Calculated properties

AlRh5Mg2B2 [No. 127], gallium-for-boron substitution (Ga_B), 1 in 8 by DFT-r2SCAN → substitution energy E_sub 1.43 eV
GaP [P42/mnm], As substituting for P, 1 in 16 by DFT-r2SCAN → substitution energy E_sub 0.16 eV
stibnite Sb2S3 [Pnma], Pb substituting for Sb (3-fold site), 1 in 16 by SevenNet-0+D3(BJ) (machine-learned potential) → substitution energy E_sub -0.40 eV
Si6C5Ge [No. 21], phosphorus-for-carbon substitution (P_C) (site 3 of 3), 1 in 20 by r2SCAN+D3(BJ)-ATM (remark: doubtful: it includes the strain energy of another functional's geometry) → substitution energy E_sub 0.83 eV
Mn3Co4Pt [P-4m2], Ga substituting for Co (site 3 of 3), 1 in 16 by DFT-r2SCAN (remark: doubtful: the run may have ended in a false, metastable or unconverged electronic or spin state) → substitution energy E_sub -0.53 eV
Co2La3Ge4 [No. 12], silicon-for-germanium substitution (Si_Ge) (3-fold site), 1 in 12 by PET-OMat-S (machine-learned potential) → substitution energy E_sub -0.10 eV
HfZr3STe7 [P3m1], Lu substituting for Hf, 1 in 4 by MACE-MPA-0 (machine-learned potential) (remark: doubtful: it includes the strain energy of another functional's geometry) → substitution energy E_sub -0.48 eV
orthorhombic iron tetraboride, nickel-for-iron substitution (Ni_Fe), 1 in 8 by DFT-HSE06 → substitution energy E_sub 0.56 eV
BiY8Te4Se3 [No. 166], phosphorus-for-selenium substitution (P_Se), 1 in 6 by MACE-MPA-0 (machine-learned potential) → substitution energy E_sub -0.17 eV
rock-salt MgSe [Fm-3m], Ni substituting for Mg, 1 in 27 by AM05 (remark: doubtful: it includes the strain energy of another functional's geometry) → substitution energy E_sub 3.41 eV
nickel cobalt sulphide [No. 141], antimony-for-nickel substitution (Sb_Ni), 1 in 4 by MS0 (remark: doubtful: it includes the strain energy of another functional's geometry) → substitution energy E_sub 1.50 eV
AlCuIrTi [No. 216], nickel-for-iridium substitution (Ni_Ir), 1 in 8 by DFT-HSE06 (remark: doubtful: it includes the strain energy of another functional's geometry) → substitution energy E_sub 1.14 eV
HfBe2 [No. 191], arsenic-for-beryllium substitution (As_Be), 1 in 24 by MS2 (remark: doubtful: it includes the strain energy of another functional's geometry) → substitution energy E_sub -2.31 eV
orthorhombic silver aluminium oxide, phosphorus-for-oxygen substitution (P_O) (3-fold site), 1 in 16 by DFT (LDA) (remark: doubtful: it includes the strain energy of another functional's geometry) → substitution energy E_sub 5.01 eV
AlGa3PAs3 [No. 7], tin-for-aluminum substitution (Sn_Al), 1 in 4 by DFT-PBEsol → substitution energy E_sub 1.08 eV
NaCl-type indium monoarsenide, tungsten-for-indium substitution (W_In), 1 in 16 by PET-OMAD-S (machine-learned potential) → substitution energy E_sub 1.11 eV
La2Rh5B4 [Fmmm], Pt substituting for Rh (site 1 of 3), 1 in 15 by DFT-PBEsol → substitution energy E_sub 0.16 eV
indium orthovanadate-I, thallium-for-indium substitution (Tl_In) (site 1 of 2), 1 in 4 by DFT-HSE06 → substitution energy E_sub 2.78 eV
HP2-silicon(IV) sulfide [No. 14], iridium-for-silicon substitution (Ir_Si) (site 1 of 3), 1 in 12 by PET-OMat-S (machine-learned potential) → substitution energy E_sub 2.87 eV
GaIn2P3 [No. 31], germanium-for-gallium substitution (Ge_Ga), 1 in 4 by DFT-r2SCAN (remark: doubtful) → substitution energy E_sub 1.62 eV
AuRb4ICl2 [No. 10], oxygen-for-chlorine substitution (O_Cl) (site 2 of 2), 1 in 8 by SevenNet-l3i5 (machine-learned potential) → substitution energy E_sub 2.28 eV
K4MgCdSn2 [P-6m2], Ba substituting for K (next to 4 K, 3 Mg and 4 Sn), 1 in 16 by AM05 (remark: doubtful: it includes the strain energy of another functional's geometry) → substitution energy E_sub -0.64 eV
Al2CuPd [No. 123], platinum-for-copper substitution (Pt_Cu), 1 in 8 by optB88-vdW (remark: doubtful: it includes the strain energy of another functional's geometry) → substitution energy E_sub -1.68 eV
Sn3Pb4Se2Te5 [No. 8], indium-for-lead substitution (In_Pb) (site 4 of 4), 1 in 12 by DFT-HSE06 → substitution energy E_sub 0.51 eV